First-principles data

With rev-vdW-DF2//PBE0-D3(BJ), we obtain for the gas-phase reaction Al(Me-amd)(CH3)2 → Al(CH3)2 + Me-amd (Me-amd: N,N'-dimethylacetamidinate) (remark: not checked against measurements) a ΔrH(298 K) of 466.9 kJ/mol. With r2SCAN-D4//ωB97X-D3(BJ), we obtain for the gas-phase reaction CH3C(O)OH + Si(OCH3)(OSiH3)3 → Si(OH)(OSiH3)3 + CH3OC(CH3)O (second reactant: a molecular model of a methoxy group; surface modeled: silica) (remark: not checked against measurements) a ΔrH(298 K) of -12.3 kJ/mol. Calculations on the gas-phase reaction CuCl → Cu + Cl with ωB97M-V//PBE0-D3(BJ) yield a ΔrH(298 K) of 374.9 kJ/mol. With ωB97M-V//PBE0-D3(BJ), we obtain for the gas-phase reaction Si(OEt)4 + NH3 → Si(NH2)(OEt)3 + EtOH (remark: not checked against measurements) a ΔH_rxn at 298 K of 51.6 kJ/mol, a ΔrG (298 K, 1 bar) of 36 kJ/mol, a ΔrG (500 K, 1 bar) of 23 kJ/mol and a ΔrG (700 K, 1 bar) of 10 kJ/mol.